compound & space group & case & experiment & theory & result \\
\hline
SnSiO4 & Cmmm & (010) surface, 6.5 Å film & - & GGA-PBEsol & electron affinity 5.95 eV \\
baddeleyite (zirconium oxide) & - & (010) facet, film thickness 13.1 Å & ZrO2 (phase not stated): electron affinity = 2.5 eV & GGA-PBEsol & electron affinity 1.59 eV \\
Zn₂PI & P3m1 & - & - & GLLB-SC & calculated bandgap energy 1.73 eV \\
PtCu₃(010) surface & C2/m & film thickness 8.1 Å & - & MEAM (force field) & specific surface energy 1.71 J m-2 \\